Simulation summary

Crystal	Case	Theory	Result
one He atom on unsupported pristine monolayer MoSe2 in the 1H phase	at the saddle point for passage through the sheet	r²SCAN+rVV10	guest harmonic frequency ω (highest mode, sheet held rigid) 811 cm^-1; 2nd highest harmonic wavenumber of the guest with the sheet frozen 572 cm^-1; frozen-sheet imaginary wave number ν̃‡ along the reaction coordinate 210 cm^-1
one Br atom on free-standing pristine monolayer 1H-MoS2	where it lands	r²SCAN+rVV10	guest harmonic frequency ω (highest mode, sheet held rigid) 102 cm^-1